DFT results

Formula  Space group  System  Method  Adsorption energy of CO by the try's functional [eV]  Length of the adsorbed CO's bond [Å]
calcium platinum scandium iodide CaPtSc$_{6}$I$_{12}$  R-3, #148  (11-20)-oriented surface  r²SCAN+rVV10  -0.71  1.128
lithium magnesium cobalt fluoride LiMg$_{4}$CoF$_{12}$  P2$_{1}$/m, #11  (1 0 -3)-oriented surface  DFT (r2SCAN)  -0.43  1.120